[DFT (PBEsol)] Ti2Sn3C5 [R3m]: C13 = 98.46 GPa, C33 = 197.1 GPa, C44 = 63.11 GPa, VRH Poisson's ratio = 0.306, polycrystalline longitudinal sound velocity = 6.325 km s⁻¹, shear sound speed (polycrystalline) = 3.342 km s⁻¹
[PET-OMAD-S (machine-learned potential)] Hf3ZrH8 (hafnium zirconium hydride) [I4/mmm, No. 139]: bulk modulus = 154 GPa
[MS0] ScZr3Ge2 [P-4m2]: DOS within ~0.2 eV of EF = 0.741 states/eV per atom
[PET-OMAD-S (machine-learned potential)] MgTiIrZn [F-43m]: bulk modulus = 143 GPa
[rVV10+U] Hg4Se2STe [Pm, No. 6]: atomic volume = 32 Å^3/atom
[DFT (PBEsol)] Fe7Pd intermetallic [R-3m, No. 166]: lowest zone-center optical phonon frequency (negative if imaginary) = 135.3 cm-1
[r²SCAN-L] LaPtZnAl2 intermetallic [I4mm, No. 107], fixed SrPtZnAl2 cell: DOS within ~0.2 eV of EF = 0.572 states/eV per atom
[DFT (r2SCAN)] BeCdZn2S4 (beryllium cadmium zinc sulfide) [R3m, No. 160], ε_biax = -3% in the (0001) plane: lattice parameter a = 3.674 Å, lattice parameter c = 38.54 Å, theoretical density = 4.206 g/cm3, mean distance to the closest neighbouring atom = 2.253 Å, shortest S nearest-neighbour distance = 2.080 Å, largest S–ligand distance in the first coordination shell = 2.493 Å
[SevenNet-l3i5 (machine-learned potential)] InLuZn intermetallic [P-62m, No. 189], fixed MgLuZn cell (remark: without LO-TO splitting): top zone-centre optical mode = 160 cm-1
[DFT (PBEsol)] Mo3WO12 (molybdenum tungsten oxide) [Cm, No. 8], under biaxial strain of +2.4% in the (001) plane, other dimensions fixed: ΔE vs. the undeformed cell = 13.18 meV per atom, average in-plane stress (tensile positive) = 5.664 GPa
[DFT (PBEsol)] Cu2GaAlSe3S [P1, No. 1] (remark: doubtful): total (electronic + ionic) dielectric constant = 12
[DFT (PBEsol)] Rh3As2 (rhodium arsenide) [P-3m1, No. 164]: theoretical density = 9.955 g/cm3, mean distance to the closest neighbouring atom = 2.446 Å, lattice parameter a = 4.019 Å, lattice parameter c = 5.467 Å, average distance from the Rh site to its first coordination shell = 2.499 Å
[DFT (PBEsol)] La2MgZnN (lanthanum magnesium zinc nitride) [P4/mmm, No. 123], P = 1.5 GPa: lattice parameter a = 5.066 Å, lattice parameter c = 4.184 Å, theoretical density = 5.901 g/cm3, mean distance to the closest neighbouring atom = 2.507 Å, shortest Mg nearest-neighbour distance = 2.092 Å, largest Mg–ligand distance in the first coordination shell = 2.092 Å
[MACE-MPA-0 (machine-learned potential)] Ga2SeTe2 [Imm2, No. 44], ε_biax = +1% in the (001) plane: atomic volume = 31 Å^3/atom
[B3LYP] BAl6Sb6As [R3m, No. 160]: atomic volume = 28 Å^3/atom
[DFT (PBEsol)] Zr2TaNb5S12 (zirconium tantalum niobium sulfide) [P1, No. 1]: lowest zone-center optical phonon frequency (negative if imaginary) = 88.44 cm-1
[hybrid DFT (HSE06)] Cd2Be2S3Se [Amm2, No. 38], P = 5 GPa: calculated minimum direct energy gap = 2.666 eV
[HISS] CuGa2AsS2 [I-4m2, No. 119], +1% strain applied along the [100] axis: calculated electronic band gap = 1.6 eV
[SevenNet-l3i5 (machine-learned potential)] MgHfPd [P4/nmm]: atomic volume = 19 Å^3/atom
[DFT (PBEsol)] CdBe3Te4 [Pmm2]: bulk modulus = 54 GPa
[DFT (r2SCAN)] VSn intermetallic [R-3m, No. 166]: ab-plane ρ × λ = 10.93 10⁻¹⁶ Ω m², ρ0λ along c = 8.586 10⁻¹⁶ Ω m², total-energy difference E − E_P6/mmm = 421.5 meV per atom
[PBEsol+D3(BJ)] AgLiHgSiSe4 [I-4, No. 82]: atomic volume = 24 Å^3/atom
[DFT (PBEsol)] TlGaCl2F4 [C2/m, No. 12]: ΘD (elastic) = 252.6 K
[PET-OMAD-S (machine-learned potential)] In2TeN [P4/mmm, No. 123] (remark: doubtful: the cell and its end members may not have kept one structure): mixing enthalpy with respect to Fm-3m InTe and Fm-3m InN = 794.2 meV per atom
[hybrid DFT (HSE06)] Hf3TiPd2 [P4mm] (remark: doubtful: it includes the strain energy of another functional's geometry): ΔHf = -0.5 eV per atom
[hybrid DFT (HSE06)] Cu2IrMg intermetallic [P4/mmm, No. 123]: calculated electronic band gap = 0.0 eV
[DFT (LDA)] Ti3Cu4Ge2 [P-62m]: ΔHf = -0.4 eV per atom
[PET-OMat-S (machine-learned potential)] MgCd3Zn3Te7 [R3m]: arithmetic mean of the Voigt and Reuss shear moduli = 15.34 GPa, VRH-averaged elastic modulus E = 40.41 GPa, C11 = 59.48 GPa, C12 = 26.26 GPa, C13 = 22.81 GPa, C33 = 69.78 GPa
[PBEsol+SOC] Y2AlSi3 (yttrium aluminum silicide) [Imm2, No. 44] (remark: doubtful: it includes the strain energy of another functional's geometry): ΔHf = -0.6 eV per atom
[DFT (r2SCAN)] TiWAl intermetallic [I4mm, No. 107]: theoretical density = 9.060 g/cm3, mean distance to the closest neighbouring atom = 2.711 Å, lattice parameter a = 3.291 Å, lattice parameter c = 8.756 Å, average distance from the Ti site to its 14 nearest neighbors = 2.928 Å
[rVV10] WMoTe4 (tungsten molybdenum telluride) [R3m, No. 160]: lowest zone-center optical phonon frequency (negative if imaginary) = 20.31 cm-1
[DFT (PBEsol)] Co2HfSi2 (cobalt hafnium silicide) [I4/mmm, No. 139], +1.2% shear, axes [100] and [001]: lowest zone-center optical phonon frequency (negative if imaginary) = 140.2 cm-1